Calculated properties

With r2SCAN meta-GGA, we obtain for cubic NbCo2Cu [Fm-3m] an a-axis length of 5.798 angstrom, a ρ_calc of 9.351 g/cc, a mean nearest-neighbour distance of 2.510 angstrom, a minimum distance from Nb to its nearest neighbors of 2.510 angstrom and a maximum first-shell bond length around niobium of 2.510 angstrom.

With SOGGA11, we obtain for rhombohedral NaNbS3 [R-3] a heat of formation of -0.92 eV/atom.

Calculations on trigonal RuCoPbO6 [P312] (P = 8 GPa) with DFT (PBEsol) yield an electronic density of states near the Fermi level (within about 0.2 eV) of 0.468 states/eV per atom, an electron spin polarization in an energy window around EF of 28.63 % and a largest local magnetic moment (spin contribution) of 0.535 μ_B.

With DFT (PBEsol), we obtain for tetragonal ordered InP0.8Sb0.2 [I-4] an atomic volume of 27.0 Å3/atom.

With HSE06 hybrid DFT, we obtain for RbAlSi [P-6m2] a computed smallest direct gap of 1.153 eV.

Calculations on orthorhombic TaCrMn [Imma] with DFT (PBEsol) yield a net magnetization of 0.25 μB per atom.

Calculations on GeSiO4 [C2221] with r2SCAN meta-GGA yield a heat of formation of -2.37 eV/atom.

Calculations on monoclinic Pb2Sn2SeSTe2 [P2/m] with DFT-LDA (remark: doubtful: it includes the strain energy of another functional's geometry) yield an alloy formation enthalpy from the P2/m parent compounds PbSnSeTe and PbSnSTe of 5.874 meV per atom.